first transition state in the aqueous cleavage of the Si-O bond of SiF2-O in the ring SiF2O(SiH2O)2 (a cluster model of strained SiO2) by F⁻, 3 further explicit waters, etchant at 1 mol/L, associative path; at this point: Si-F forms by B3LYP-D4/C-PCM -> interatomic distance r(Si-O) for the bond to the departing group 1.624 Å, imaginary frequency (absolute value) 112 cm^-1, bond-forming Si–F distance 2.321 Å, angle between the incoming and leaving groups at the reaction center 80 °
adsorbate layer of NH3 on Si-terminated C54-type TiSi2(111), lateral cell area: 1.36 nm² by rev-vdW-DF2 -> work function at an adsorbate density of 0.7 nm⁻² 4.13 eV, mean Bader charge per adsorbate at 0.7 per nm² 0.04 e, work function at an adsorbate density of 2.9 nm⁻² 2.73 eV, mean Bader charge per adsorbate at 2.9 per nm² -0.01 e, work function at an adsorbate density of 4.4 nm⁻² 2.55 eV, mean Bader charge per adsorbate at 4.4 per nm² -0.04 e
dissociation of adsorbed NH2NH into adsorbed NHNH and H on Ru(10-11) by RPBE//rev-vdW-DF2 (remark: not checked against measurements) -> ΔE of reaction with adsorbates at infinite separation -0.54 eV
O-covered Ir(111) (0.25 ML, fcc sites, 2×2), N atom (bonded to N, and to Ir of the surface) of intact adsorbed N2O, adsorbate coverage of 0.98 per nm² by r²SCAN ΔSCF on r²SCAN+rVV10 geometries (remark: not checked against measurements; at best metastable, as a reacted form is lower) -> N 1s binding energy shift relative to N bonded to N in gas-phase N2O, after adding the work function of the adsorbate-free surface -2.11 eV, initial-state component of the N 1s binding-energy shift with respect to N bonded to one other N in the free N2O molecule (vacuum-referenced by adding the adsorbate-free surface's work function) 1.93 eV, final-state contribution ΔE_final to the N 1s BE shift from N bonded to a neighboring N in gaseous N2O (vacuum-referenced by adding the adsorbate-free surface's work function) -4.04 eV
cubic ZnSe (F-43m), 90° partial dislocation of Shockley type, Burgers vector 1/6⟨112⟩, line along ⟨110⟩, glide plane (111), core structure: glide set, unreconstructed, dipole array with cores 19 Å apart by r²SCAN (remark: this method missed its lab check; the structures' cores lie at unlike spacings) -> relative core energy ΔE_core (vs the r2SCAN ground-state core, mean of Se and Zn cores) 0.004 eV/Å
am-InGaZnO4, O atom (bonded to 2 In, 1 Ga and 1 Zn; 2.91 Å from the defect) at interstitial H (charge -1; as H on metal; nearest metals Ga at 1.6 Å, Ga at 2.1 Å, Zn at 3.3 Å, In at 3.3 Å and Ga at 3.3 Å) by LAK on r²SCAN geometries (remark: such values missed their lab check; a learned potential made the glass; usually not the lowest form at this charge) -> C_Q(¹⁷O) 1.34 MHz
the sublimation Al2(dmae)2Cl4(s) → Al2(dmae)2Cl4(g), molecular crystal, space group P21/c, 2 formula units per primitive cell, hypothetical packing copied from the Ga analogue by r²SCAN-D4//rev-vdW-DF2 (remark: the same calculation in rev-vdW-DF2 missed its lab check on differences between like compounds) -> static-lattice sublimation energy 136.6 kJ mol⁻¹, enthalpy of sublimation at 298 K 131.8 kJ mol⁻¹, D4 term of the sublimation energy excluding zero-point and thermal effects 67.6 kJ mol⁻¹
orthorhombic ScCd7 (Cmcm), DFT-r2SCAN optimised structure, a0 < c0 < b0 by r²SCAN+SOC -> vF (Fermi-surface average) 6.57 ×10⁵ m/s
Si3N4 in non-crystalline form, reaction Si-N + NH3 → Si-NH2 + H-N of one molecule with one Si-N bond, single typical site: bond length 1.84 Å, Si under attack with 4 N neighbors, departing N with 3 Si neighbors and angles to the bond of 102° and 118° by PBE0-D3(BJ) on r²SCAN+rVV10 geometries (remark: a learned potential made the glass; the highest of 2 saddles; a higher saddle may lie on the way) -> calculated band gap Eg at Γ for the transition structure 4.90 eV
Be + Zr system (two neutral atoms in free space), head-on impact, CM-frame energies, lowest electronic state obtained by scalar-relativistic PBE0 (remark: not checked against measurements) -> apsis of the collision at 1 eV 1.785 Å, apsis of the collision at 3 eV 1.569 Å, apsis of the collision at 10 eV 1.265 Å, apsis of the collision at 30 eV 1.026 Å, apsis of the collision at 100 eV 0.769 Å, apsis of the collision at 300 eV 0.543 Å
zinc-blende InAs (F-43m), Rh on In's site, with the pure elements as reservoirs by HSE (remark: a lower state may be missing; a hybrid suits this metal reservoir poorly; not checked against measurements) -> formation energy for EF in the middle of the band gap 1.53 eV, ground-state defect charge for EF − EV = Eg/2 1 e, defect formation energy at the valence band maximum (q = +1) 1.32 eV, defect formation energy at the valence band maximum (q = 0) 1.62 eV
S + Sr system (two neutral atoms in free space), lowest-energy electronic solution found, vs. two non-interacting atoms by scalar-relativistic ωB97M-V (remark: not checked against measurements) -> E_int at R = 1.1 Å 82.03 eV, E_int at R = 1.2 Å 53.86 eV, E_int at R = 1.3 Å 35.70 eV, E_int at R = 1.4 Å 24.12 eV, E_int at R = 1.5 Å 16.31 eV, E_int at R = 1.6 Å 10.53 eV